DFT results

formula, space group, case, theory, computed gap between filled and empty levels [eV]
BiCuSeO, "P4/nmm, tetragonal", -, WC, 0.192
WMoS4, "P-6m2, hexagonal", "neutral W vacancy, 24-atom supercell at +2% (0001) epitaxial strain", r2SCAN, 0.000